Computed values

1. fluorinated anatase TiO2(101), with 5.2 terminal F and 5.2 bridging F per nm², after replacing 1.7 O per nm² by 2 F each, 1.16 nm² cell: HSE06//r2SCAN+rVV10 (remark: a rebuilt layer, which a real surface needn't reach) valence-band maximum (VBM) of the upper half-slab on the absolute vacuum scale -10.55 eV, LUMO energy of the top half of the slab with respect to the vacuum level -6.62 eV
2. bare β-Ga2O3(010), C atom (bonded to 3 H and N; one of 4 alike) of intact adsorbed SiMe2(NMe2)2, coverage 0.73 per nm²: r2SCAN+rVV10 (remark: the surface is metastable, as it has a lower form; at best metastable, as a reacted form is lower) minimum bond distance r_min(C–H) 1.09 Å, maximum C–H bond length 1.10 Å, bonded C–N distance 1.50 Å, height along the surface normal, measured from the adsorbate-free slab's topmost heavy atom 2.1 Å
3. wurtzite beryllium oxide, Au_i, atoms exchanged with reservoirs of the pure elements: HSE06 (remark: a lower state may be missing; not checked against measurements) ΔH_f (E_F = E_VBM + E_g/2) 12.38 eV, energetically most favorable charge state, Fermi level halfway between VBM and CBM 1 e, defect formation energy at the valence band maximum (q = +4) 4.99 eV, defect formation energy at the valence band maximum (q = +3) 5.02 eV, defect formation energy at the valence band maximum (q = +2) 5.88 eV, defect formation energy at the valence band maximum (q = +1) 7.60 eV
4. OH/H-terminated Si0.5Ge0.5(100) (OH on Si and H on Ge of each dimer, alternating sides along the row), O atom (bonded to 2 Si of the surface) of reacted N2O (split into N2 (with no bond to the surface) and O (on Si)), θ = 0.82 nm⁻²: r2SCAN ΔSCF on r2SCAN+rVV10 geometries (remark: not checked against measurements; one random arrangement of the alloy; other products may be lower) O 1s binding energy shift relative to O bonded to N in gas-phase N2O -6.16 eV, initial-state contribution to the O 1s core-level shift relative to O bonded to N in gas-phase N2O -2.72 eV, O 1s BE shift due to final-state effects, referenced to O bound to N in N2O vapor -3.44 eV
5. α-cristobalite SiO2(101) surface with 4.9 single silanol groups per nm², band of the O-H stretch of hydrogen-bonded OH bonded to Hf and Si (one mode per cell) at the reacting site before the step O-HfCl3* + H2Se → O-HfCl2(SeH)* + HCl (earlier: HfCl4 binds at O-H and loses Cl as HCl), 1.6 nm² surface cell: PBEsol (remark: not checked against measurements) out-of-plane IR intensity per cell 4.1 km/mol
6. Al3Os2 (space group I4/mmm, #139), freestanding 1.27-nm-thick (101)-oriented thin film, atomic layers: 21, termination: Al on both faces, as-cut spacing to next Al layer: 0.59 Å: PBEsol on rescaled r2SCAN geometries (remark: this method missed its lab check on elements' work functions) work function Φ 3.98 eV
7. amorphous SrTiO3, reaction Ti-O + NH3 → Ti-NH2 + H-O of one molecule with one Ti-O bond, at one 1.92 Å bond picked as typical, with the attacked Ti bonded to 5 O, and the leaving O to 3 Ti and 2 Sr at angles of 84°, 92°, 102° and 114° to the bond: transition-state theory on r2SCAN+rVV10 (remark: not checked against measurements; a learned potential made the glass; other bonds change too; the search is unsure in glasses with a metal; includes the molecule's move from another atom, where it may react more easily; the attacked bond doesn't fully break; no tunnelling or back reaction) log₁₀ of the elementary-step rate constant in s⁻¹ once the molecule has reached the bond, at 400 °C 5.6, log₁₀ of the elementary-step rate constant in s⁻¹ once the molecule has reached the bond, at 900 °C 9.1
8. amorphous phase of In-Ga-Zn-O with 5:1:6 cation stoichiometry, Zn atom (bonded to 5 O; 2.84 Å from the defect) at interstitial H (charge -1; as a hydroxyl; nearest metals Zn at 2.4 Å, Zn at 2.4 Å, Zn at 2.4 Å, Ga at 2.6 Å and In at 2.7 Å): r²SCAN (remark: such values missed their lab check; a learned potential made the glass; it may ionize in a larger cell; metals trap two of the electrons, and in HSE06 such forms are almost never as stable as charge +1; includes a lasting rearrangement of the glass) ⁶⁷Zn NMR quadrupolar coupling parameter C_Q 20.0 MHz, electric field gradient asymmetry parameter 0.33
9. reaction Al(N(CH3)2)2I* → Al(N(CH3)2)2* + I* on Al/Cu-terminated θ-CuAl2(101): rev-vdW-DF2 d_TS(Al-I), breaking bond 3.50 Å, magnitude of the imaginary frequency at the transition state in the rigid-slab approximation 38 cm^-1, total net Bader charge of the adsorbed species in the TS geometry -0.65 e, zero-point energy contribution to the forward activation barrier -0.03 eV
10. reaction RuCp2* → Ru(cyclo[CCHCHCHCH])(Cp)* + H* on Al-terminated RuAl(100) precovered with 16.1 H per nm², supercell area of 1.61 nm²: harmonic transition-state theory on rev-vdW-DF2 (remark: this method missed its lab check on clean surfaces' barriers; the barrier may be too high, as the path starts above the reactants' lowest state; the barrier may be too low, as DFT didn't follow the whole path; may be too fast, as any rise to the separated fragments isn't counted) log10(k_1/s⁻¹), forward step, T = 200 °C 4.6, log10(k_1/s⁻¹), forward step, T = 300 °C 6.0, log10(k_1/s⁻¹), forward step, T = 400 °C 7.0
11. β-Si3N4(0001) functionalized with NH2 at 6.0/nm² and NH at 6.0/nm², band of the rock of NH2 bonded to Si (mixed with the Si-N stretch of NH2 bonded to Si; motion of the slab's own bonds; the lower in wavenumber of 2 such; one mode per cell) at the reacting site after the step N-H* + HfBr4 → N-HfBr3* + HBr, 1.5 nm² surface cell: r2SCAN+rVV10 (remark: such values missed their lab check in r2SCAN+rVV10; the product may have lower forms; less sure, as it couples to atoms that were held) band position (harmonic approximation) 822 cm^-1
12. Ni(CO)4_ad → Ni(CO)3_ad + CO_ad on I-precovered NiSi2(111) (Si-term., 5.2 I_ad/nm²), supercell area of 1.15 nm²: optB88-vdW//rev-vdW-DF2 (remark: the same calculation in rev-vdW-DF2 missed its lab check on clean surfaces' barriers; only an estimate, as no saddle converged) intrinsic activation energy of the surface step, from the adsorbed reactant 1.03 eV, transition-state energy relative to the gas-phase reactant 0.53 eV